At the HSE12 level, a slab cut parallel to the (010) plane of Ru2Si (thickness ≈ 8 Å) shows a work function of 4.84 eV.
At the PBEsol level, a slab cut parallel to the (010) plane of Co2Ge3 (t ≈ 10 Å, outermost Ge atoms replaced with Al) shows a work function of 4.52 eV.
At the r²SCAN level, the (110) face of Hf5MoRu4 (P4/mmm) (6.8 Å thick film) shows a work function of 4.45 eV.
At the HISS level, the (001) face of Co5FeGa6 (Immm) (18.1 Å thick film) shows a work function of 4.68 eV.
According to optB86b-vdW, the (110) face of Au4MgTi (P4/mmm) (9.6 Å thick film) has a work function of 4.64 eV.
According to PBEsol, the (110) surface of Ca2Zn3Ge (Pmc21) (7.6 Å film) has a work function of 4.26 eV.
At the PBEsol level, the (110) face of CdSn4Te5 (I4) (13.9 Å thick film) shows a work function of 4.28 eV.
According to r2SCAN+SOC, the (11-20) face of C3Mo2Zr2 (R3m) (7.9 Å thick film) has a work function of 3.33 eV.
According to HISS, the (110) face of HfMg3Ni4 (P4/mmm) (4.3 Å thick film) has a work function of 3.60 eV.
According to PBEsol, a slab cut parallel to the (100) plane of Al3IrLa (t ≈ 9 Å, outermost Al atoms replaced with In) has a work function of 3.95 eV.
According to vdW-DF3-opt2, the (001) surface of Sc6FeZn5 (Immm) (20.6 Å film) has a work function of 4.00 eV.
At the r2SCAN+SOC level, the (100) face of C4Ti3W (I4/mmm) (10.7 Å thick film) shows a work function of 3.84 eV.
According to HSE06, the (010) face of Ge4Mo2Si2W (Fmm2) (12.1 Å thick film) has a work function of 4.66 eV.
According to r2SCAN+SOC, the (0001) face of Ag3AlZn3 (P63/m) (11.1 Å thick film) (remark: doubtful) has a work function of 4.61 eV.
According to PBEsol, a slab cut parallel to the (001) plane of Mn6MoTi5 (film thickness ~12 Å, {110}-oriented with respect to the parent cubic axes) has a work function of 4.64 eV.
According to TM, the (100) face of Pt5Sn (Cmmm) (10.0 Å thick film) has a work function of 5.18 eV.
At the HSEsol level, the (311) surface of L12 Pt3Ag (Pm-3m) (5.9 Å film) shows a work function of 5.16 eV.
At the PBEsol level, the (100) face of AlZnZr2 (I4/mmm) (10.7 Å thick film) shows a work function of 3.85 eV.
According to r2SCAN+rVV10, the (010) face of Mg2NiY (Cmcm) (9.9 Å thick film) has a work function of 3.03 eV.
At the LDA level, the (100) surface of SrCo2Ga2 (I4/mmm) (6.2 Å film) shows a work function of 3.79 eV.
At the rev-vdW-DF2 level, the (110) face of AgHfZr (I4mm) (6.8 Å thick film) shows a work function of 3.96 eV.
According to HISS, the (110) face of CuInNbRh (F-43m) (6.7 Å thick film) has a work function of 4.52 eV.
According to HSE06, the (100) surface of Ti2Ni2Al (P4/mbm) (6.7 Å film) has a work function of 3.90 eV.
According to HSEsol, the (110) face of AgAu4Ni (P4/mmm) (8.1 Å thick film) has a work function of 4.96 eV.
According to HISS+SOC, the (110) face of AuMg2Rh (P4/mmm) (11.4 Å thick film) has a work function of 4.40 eV.
At the HSE06 level, the (100) face of AlBaPdSi2 (I-4m2) (4.3 Å thick film) shows a work function of 3.22 eV.
According to HISS, the (100) face of Nb5TaW2 (I4/mmm) (4.6 Å thick film) has a work function of 4.65 eV.
According to r²SCAN, the (110) surface of Zr2RuPd (P4/mmm) (6.8 Å film) has a work function of 3.98 eV.
At the r²SCAN level, a (100) film of CaCuP2 (about 10 Å thick (on the ordered crystal's own axes), with Sr for the outermost Ca) shows a work function of 3.73 eV.
At the HISS level, a slab cut parallel to the (110) plane of C5Ti6 (t ≈ 9 Å, outermost Ti atoms replaced with Nb) (remark: doubtful) shows a work function of 2.99 eV.
According to HSE06, the (001) face of Sb4Sc5Se (Immm) (10.1 Å thick film) has a work function of 3.93 eV.
According to HSE06, the (101) face of SbSc2 (P4/nmm) (3.7 Å thick film) has a work function of 2.23 eV.